{"formula": "diffusion of the interstitial N along the Σ9 (221)[1-10] symmetric tilt grain boundary in CsCl-type RuAl", "xc": "r2SCAN", "remark": "not checked against measurements", "ΔE_seg (reference: same defect in bulk RuAl, negative = segregation favored) [eV]": -0.64}